DFT-PBEsol predicts that Ce2CdHgO6 (R32) (+3.6% biaxial strain in the (11-20) plane) has a strain energy per atom of 15.71 meV/atom and an average in-plane normal stress (+ tensile, − compressive) of 4.705 GPa.
DFT-PBE predicts that CrHfN2 (P4/mmm) has a lowest zone-centre optic mode frequency (negative when imaginary) of 152.8 1/cm.
DFT-PBEsol gives PtNi3Si8 (Cmmm) a mass density of 5.971 g/cc, an average nearest-neighbor distance of 2.349 angstrom, a lattice parameter a of 7.719 angstrom, a lattice parameter b of 11.12 angstrom, a c lattice constant of 3.860 angstrom and an average of the 8 shortest interatomic distances from the Pt site of 2.458 angstrom.
DFT-PBEsol predicts that BaPtSb (P-6m2) (remark: doubtful) has a c lattice constant of 4.842 angstrom. In experiments on it, a = 4.535, c = 4.884 Å (ordered AlB2 type).